First-principles data

DFT-r2SCAN run on amorphous indium gallium oxide with an atomic In:Ga ratio of 2:1, O atom (bonded to 2 In and 2 Ga; to 1 In and 2 Ga without the defect; 2.58 Å from the defect) at an O vacancy with one H 2.6 Å away (charge -1; as H on metal; the missing O was bonded to 3 In and 1 Ga; the metals nearest to the vacant site are In at 1.7 Å, Ga at 2.2 Å, In at 2.2 Å, Ga at 2.5 Å and Ga at 3.5 Å) (remark: not checked against measurements; a learned potential made the glass; metals trap two of the electrons, and in HSE06 such forms are almost never as stable as charge +1; without the cell's charged background, about 0.2 eV higher per unit of positive charge; with the core hole its sign may differ) finished: initial-state O 1s core-level binding energy shift relative to the O average in the defect-free film = 0.59 eV, ΔEB(O 1s, initial state) with respect to the same site in the defect-free cell = 0.43 eV